Simulation summary

Task: estimate the the static χ⁽²⁾, static, by perturbation theory result for monoclinic K<sub>2</sub>AuOH in P2<sub>1</sub>/m, monoclinic.
Answer: maximum co-polarised NLO coefficient d in the static limit 0.00 pm/V and static Kurtz–Perry effective NLO coefficient d<sub>KP</sub> 0.00 pm/V